Computed values

formula  system  method  remark  result
α-cristobalite SiO2(101) surface with 4.9 single silanol groups per nm²  O atom (in C3H8AlO2; bonded to C and Al; accepting an H bond from O) of the adsorbed product of the step O-AlMe(OiPr)* + H2O → O-Al(OH)(OiPr)* + CH4 (earlier: AlMe2(OiPr) monomer binds at O-H and loses Me as CH4), surface coverage 0.61 nm⁻²  r2SCAN ΔSCF on r2SCAN+rVV10 geometries  its lab check passed, but had no case like this; the product may have lower forms  core-level O 1s binding energy (from the vacuum level of the adsorbate-free surface, calibrated to one measured line) 536.84 eV; core-level O 1s binding-energy shift (relative to the substrate's own line) -1.13 eV; initial-state part of the O 1s shift (relative to the substrate's own line) -0.98 eV; final-state (screening) part of the O 1s shift (relative to the substrate's own line) -0.15 eV
bare Si(100), with buckled dimers (p(2×2))  O atom (bonded to C, and to Si of the surface) of intact adsorbed hexafluoroacetylacetone (enol), coverage 0.85 per nm²  HSE06 ΔSCF on r2SCAN+rVV10 geometries  its lab check passed, but had no case like this  core-level O 1s binding energy (from the vacuum level of the adsorbate-free surface, calibrated to one measured line) 537.41 eV
am-HfO2 with a surface OH concentration of 6.7 per nm²  surface O atom (bonded to 3 Hf; 3.9 Å below the adsorbate-free surface's top heavy atom) beside intact adsorbed Hf(NMe2)4, surface coverage 0.84 nm⁻²  r2SCAN ΔSCF on r2SCAN+rVV10 geometries  its lab check passed, but had no case like this; one small patch, and a learned potential made the glass; at best metastable, as a reacted form is lower; a bond of the surface opens  core-level O 1s binding energy (from the vacuum level of the adsorbate-free surface, calibrated to one measured line) 534.26 eV; core-level O 1s binding-energy shift (relative to the substrate's own line) -0.09 eV; initial-state part of the O 1s shift (relative to the substrate's own line) -0.14 eV; final-state (screening) part of the O 1s shift (relative to the substrate's own line) 0.05 eV
monoclinic HfO2(010) between TiN(001) electrodes with 7.5 more O per nm²  O atom (bonded to 1 Al at 1.87 Å and 3 Hf at 2.18 to 2.21 Å; bonded to the added Al; 4.4 Å into the monoclinic HfO2(010) from the electrode's outer plane) at Al on Hf's site (3.4 Å into the monoclinic HfO2(010) from the electrode's outer plane) in a stack  r2SCAN ΔSCF  atoms' shifts narrowly missed their lab check; one small model of the interface; the oxide's binding energies are probably too high  core-level O 1s binding energy (from the Fermi level, calibrated to one measured line) 531.08 eV